argutite (GeO2), defect pair of a nitrogen-for-oxygen substitution and a nitrogen-for-oxygen substitution, charge -1, spin 1/2, about C1 symmetry, nucleus: Ge with 5 O at 1.89 to 1.90 Å and 1 N at 1.92 Å, 1.92 Å from the atom with the most spin
functional: HSE06
quadrupole coupling eQVzz/h of ⁷³Ge: -16.9 MHz
field-gradient asymmetry η: 0.59
net spin on the atom (in its Voronoi cell): -0.006 electrons
net s spin on the atom (in its PAW sphere): -0.005 electrons
net p spin on the atom (in its PAW sphere): -0.009 electrons
net d spin on the atom (in its PAW sphere): 0.001 electrons